DFT results

Q: What does r2SCAN+SOC give for As substituting for Ge in V7Ge (Pm-3) (1 in 4) (remark: doubtful: it includes the strain energy of another functional's geometry)?
A: The substitution energy is -0.53 eV.

Q: What does r2SCAN give for ZrRuRhGa (F-43m)?
A: The lattice constant a is 6.265 Å.

Q: What does HISS give for the (100) Gd1 K1 Na1 O5 Ta1 surface (#129) (8.5 Å film)?
A: The calculated band gap is 4.74 eV.

Task: estimate the LDA result for Mg2Ni3As (R-3m).
Answer: density of states within about 0.4 eV of the Fermi level 0.504 states/eV per atom

Task: estimate the HSE06 result for substitutional Cr on the Ge site in scheelite-type HfGeO4 (1 in 4).
Answer: calculated widest gap near the Fermi level 3.643 eV, calculated gap between filled and empty levels 3.643 eV, net spin moment of the cell 2 μB and largest spin moment on one atom 1.678 μB

Q: What does r2SCAN give for the (001) Hf3 N7 Ti2 Zr2 surface (#12) (13.9 Å film)?
A: The mean distance to the nearest neighbour is 2.145 Å, the distance between the film's outermost nuclei is 12.89 Å and the shortest distance between two atoms is 2.085 Å.

Task: estimate the HISS result for substitutional C on the N site (next to 1 Ti and 5 Zr) in ordered Zr0.75Ti0.25N (#2) (1 in 16).
Answer: density of states within about 0.4 eV of the Fermi level 0.306 states/eV per atom

Task: estimate the ωB97X result for a neutral Al-on-Sb antisite (site 1 of 2) in Al2PSb (R3m) (72-atom cell).
Answer: largest spin moment on one atom 0.218 μB

Q: What does Hartree-Fock give for In1 La1 Te3 Zn1 (#11)?
A: The bulk modulus is 10 GPa.

Task: estimate the PET-OMAD-S (machine-learned potential) result for Ga2 Sc2 Zr1 (#127).
Answer: bulk modulus 79 GPa

Task: estimate the HSEsol result for HfZr17Zn3N3 (P1).
Answer: density of states within about 0.4 eV of the Fermi level 0.606 states/eV per atom

Task: estimate the HSE06 result for the (001) surface of CsO4Br (I41/amd) (7.4 Å film).
Answer: calculated band gap 6.04 eV

Q: What does r2SCAN give for O substituting for N (next to 1 Cr) in LaZr2CrN4 (P21/m) (1 in 16)?
A: The lattice constant a is 3.297 Å, the lattice constant b is 11.09 Å, the lattice constant c is 5.873 Å, the mean distance from the doped site to its nearest neighbour is 1.929 Å and the change in volume per atom is -0.195 %.

Task: estimate the LDA result for the (11-20) Ca2 H1 N1 surface (#166) (14.1 Å film).
Answer: calculated band gap 1.39 eV

Task: estimate the PBE0-1/3 result for substitutional Sn on the S site in tungstenite (WS2) (#194) (1 in 16).
Answer: calculated gap between filled and empty levels 1.317 eV

Task: estimate the HSE06 result for the (001) Au3 La1 Sr1 surface (#63) (4.6 Å film).
Answer: work function 3.46 eV

Q: What does HSE06 give for the (100) Cs1 Cu1 S1 surface (#63) (10.5 Å film)?
A: The electron affinity is 0.97 eV.

Q: What does LDA give for Cd3PbS4 (Pm-3m)?
A: The volume is 20.7 Å³/atom.

Q: What does HSE06 give for the (001) surface of BiInO3 (Pnma) (5.6 Å film)?
A: The calculated smallest direct gap is 3.718 eV.

Q: What does HSE06 give for a neutral vacant Sn site in Bi1 Cu1 Se3 Sn1 (#11) (24-atom cell)?
A: The calculated gap between filled and empty levels is 0.000 eV and the largest spin moment on one atom is 0.000 μB.

Task: estimate the PBEsol result for the (110) surface of Hf2Zr3N5 (I4/mmm) (9.1 Å film).
Answer: density of states within about 0.2 eV of the Fermi level 0.383 states/eV per atom

Task: estimate the HSE06 result for the (110) Ir1 La2 Pd1 surface (#225) (5.0 Å film) (remark: doubtful: it includes the strain energy of another functional's geometry).
Answer: surface energy 0.67 J/m2

Q: What does r2SCAN+rVV10 give for substitutional Se on the N site (next to 4 Nb and 2 Zr) in C1 N1 Nb1 Zr1 (#25) (1 in 8)?
A: The density of states within about 0.4 eV of the Fermi level is 0.267 states/eV per atom.

Q: What does PBEsol give for a freestanding sheet of S1 Sn1?
A: The ionization potential is 4.47 eV.

Task: estimate the HSE06 result for the (10-10) Ba1 Mn1 P2 Se8 surface (#147) (10.5 Å film).
Answer: electron affinity 5.60 eV

Task: estimate the LDA+U result for Fe2 Si2 Tm1 (#139).
Answer: volume 13.8 Å³/atom

Task: estimate the r2SCAN+D3(BJ) result for the (001) Ag5 Sc6 Sn1 surface (#71) (21.7 Å film).
Answer: work function 3.71 eV

Task: estimate the HSE06 result for the (110) Ni4 Pd1 Pt3 surface (#99) (7.6 Å film) (remark: doubtful: the cells may be in different spin or electronic states, so their differences needn't come from the stated change).
Answer: magnetic moment 0.73 μB/atom

Q: What does vdW-DF2 give for Ga3 Mn1 (#136)?
A: The largest spin moment on one atom is 0.995 μB.

Q: What does HSE06 give for Pb3 S1 Sn2 Te4 (#44)?
A: The median energy of the optical transitions is 2.286 eV.

Task: estimate the PBEsol result for the (100) surface of AgCu (P4/nmm) (8.5 Å film).
Answer: work function 4.40 eV

Task: estimate the r2SCAN result for the (010) ordered Bi2S2.5Se0.5 surface (#12) (4.0 Å film).
Answer: calculated smallest direct gap 1.601 eV